O₂ interstitial in melt-quenched amorphous InGaZnO₄ (quench rate: 270 K/ps), mean over sites beside voids; DD-PBE0 (remark: a learned potential made the glass; not checked against measurements, and a related check on crystals missed); effective two-electron correlation energy (U_eff): 0.45 eV